[HSE06] cubic Sc2O3 (Ia-3), F on O's site next to Zr on Sc's site, in its lowest form at each charge (remark: not checked against measurements): relaxation volume (charge +1, Fermi level at the valence band top) = 5.1 Å³, relaxation volume (charge +1, Fermi level at the conduction band bottom) = 6.4 Å³
[r²SCAN] rhombohedral perovskite LaAlO3, N–vacancy complex (N_O–V_O), lowest-energy configuration for each charge state (remark: rough, as the host's stress is far from linear; not checked against measurements): relaxation volume (charge +1, Fermi level at the valence band top) = 1.4 Å³, relaxation volume (charge +1, Fermi level at the conduction band bottom) = 0.5 Å³, slope of the formation energy with tensile biaxial strain in the (001) plane (charge +1, Fermi level at the valence band top) = 2 meV/%, slope of the formation energy with tensile strain under uniaxial stress along [100] (charge +1, Fermi level at the valence band top, minimum over orientations) = -60 meV/%, slope of the formation energy with tensile strain under uniaxial stress along [100] (charge +1, Fermi level at the valence band top, maximum over orientations) = 37 meV/%
[HSE06] 4H-SiC (P63mc), F on C's site next to Ge on Si's site, in its lowest form at each charge (remark: not checked against measurements): relaxation volume (charge +1, Fermi level at the valence band top) = 6.6 Å³, relaxation volume (charge +1, Fermi level at the conduction band bottom) = 7.0 Å³, slope of the formation energy with tensile biaxial strain in the (001) plane (charge +1, Fermi level at the valence band top) = -150 meV/%, slope of the formation energy with tensile strain under uniaxial stress along [100] (charge +1, Fermi level at the valence band top, minimum over orientations) = -123 meV/%, slope of the formation energy with tensile strain under uniaxial stress along [100] (charge +1, Fermi level at the valence band top, maximum over orientations) = 64 meV/%
[r²SCAN] HfZrO4 (Pc), C–Ta complex (C_O–Ta_Hf), ordered alloy, lowest-energy configuration for each charge state (remark: not checked against measurements): relaxation volume (charge -1, Fermi level at the valence band top) = 3.3 Å³, relaxation volume (charge -1, Fermi level at the conduction band bottom) = 1.2 Å³, slope of the formation energy with tensile biaxial strain in the (001) plane (charge -1, Fermi level at the valence band top) = -34 meV/%, slope of the formation energy with tensile strain under uniaxial stress along [100] (charge -1, Fermi level at the valence band top) = 7 meV/%
[DD-r2SCAN] argutite (GeO2), Ir atom occupying a Ge lattice site, lowest-energy configuration for each charge state (remark: not checked against measurements): relaxation volume (charge +1, Fermi level at the valence band top) = 4.3 Å³, relaxation volume (charge +1, Fermi level at the conduction band bottom) = 12.7 Å³
[HSE06] C (Fd-3m), B–C complex (B_C–C_i), lowest-energy configuration for each charge state: relaxation volume (charge 0) = 11.3 Å³, slope of the formation energy with tensile biaxial strain in the (001) plane (charge 0, minimum over orientations) = -724 meV/%, slope of the formation energy with tensile biaxial strain in the (001) plane (charge 0, maximum over orientations) = -338 meV/%, slope of the formation energy with tensile strain under uniaxial stress along [110] (charge 0, minimum over orientations) = -502 meV/%, slope of the formation energy with tensile strain under uniaxial stress along [110] (charge 0, maximum over orientations) = -148 meV/%
[DD-r2SCAN] w-AlN, Ge–S complex (Ge_Al–S_N), lowest-energy configuration for each charge state (remark: not checked against measurements): relaxation volume (charge 0) = 17.3 Å³, slope of the formation energy with tensile biaxial strain in the (001) plane (charge 0) = -283 meV/%, slope of the formation energy with tensile strain under uniaxial stress along [100] (charge 0, minimum over orientations) = -101 meV/%, slope of the formation energy with tensile strain under uniaxial stress along [100] (charge 0, maximum over orientations) = -100 meV/%
[r²SCAN] Mo3Si (Pm-3n), S migration by the interstitial mechanism, at the highest saddle for diffusion in three dimensions, S next to 3 Mo and 2 Si (remark: rough, from a coarse k-mesh): relaxation volume = 19.1 Å³
[HSE06] zinc blende GaAs, Ga–S complex (Ga_As–S_As), lowest-energy configuration for each charge state (remark: the spin is unsure): relaxation volume (charge +1, Fermi level at the valence band top) = 3.3 Å³, relaxation volume (charge +1, Fermi level at the conduction band bottom) = 22.1 Å³, slope of the formation energy with tensile biaxial strain in the (001) plane (charge +1, Fermi level at the valence band top, minimum over orientations) = -30 meV/%, slope of the formation energy with tensile biaxial strain in the (001) plane (charge +1, Fermi level at the valence band top, maximum over orientations) = -11 meV/%, slope of the formation energy with tensile strain under uniaxial stress along [110] (charge +1, Fermi level at the valence band top, minimum over orientations) = -39 meV/%, slope of the formation energy with tensile strain under uniaxial stress along [110] (charge +1, Fermi level at the valence band top, maximum over orientations) = 10 meV/%
[PBEsol] bcc Ta, Pd–vacancy pair (Pd_Ta–V_Ta), in the lowest-energy configuration along its migration path (remark: this method missed its lab check): relaxation volume = -11.6 Å³
[r²SCAN] TaC (Fm-3m), P bound to the C vacancy, P coordinated by 6 Ta (remark: rough, from a coarse k-mesh): relaxation volume = 10.2 Å³
[DD-r2SCAN] corundum (Al2O3), C–Hf complex (C_O–Hf_Al), lowest-energy configuration for each charge state (remark: not checked against measurements): relaxation volume (charge -1, Fermi level at the valence band top) = 17.3 Å³, relaxation volume (charge -1, Fermi level at the conduction band bottom) = 9.3 Å³, slope of the formation energy with tensile biaxial strain in the (001) plane (charge -1, Fermi level at the valence band top) = -600 meV/%, slope of the formation energy with tensile strain under uniaxial stress along [100] (charge -1, Fermi level at the valence band top, minimum over orientations) = -215 meV/%, slope of the formation energy with tensile strain under uniaxial stress along [100] (charge -1, Fermi level at the valence band top, maximum over orientations) = -206 meV/%